DFT results

Calculations on an In atom (bonded to 4 O; 3.61 Å from the defect) at an O vacancy holding one H (charge +1; as H on metal; the missing O was bonded to 2 In and 2 Zn; nearest metals Zn at 2.0 Å, Zn at 2.0 Å, In at 2.1 Å, Zn at 3.2 Å and Ga at 3.3 Å) in amorphous InGaZnO4 (cooled at 270 K/ps) with HSE06 on r2SCAN geometries (remark: such values missed their lab check, which had only other elements; a learned potential made the glass; includes a lasting rearrangement of the glass) yield a ¹¹⁵In quadrupolar coupling constant C_Q of 162 MHz.
Calculations on an In atom (bonded to 5 O at 2.01 to 2.30 Å) in amorphous InGaZnO_x (In/Ga/Zn molar ratio 10/1/1) (defect-free quenched configuration #3) with LAK on r2SCAN geometries (remark: such values missed their lab check, which had only other elements; a learned potential made the glass) yield a ¹¹⁵In quadrupolar coupling constant C_Q of -338 MHz.